Calculated properties

Task: estimate the PET-OMAD-S (machine-learned potential) result for cubic ZrC [#225] (constrained to the TaC lattice).
Answer: longitudinal sound velocity vl (polycrystalline) 9.428 km/s, transverse wave speed cT in a polycrystalline solid 5.177 km/s and θD^el 773.9 K
When unstrained ZrC (NaCl type, Fm-3m) is measured, the Debye temperature is 617 K (298 K, diffraction, X-ray Debye-Waller factors).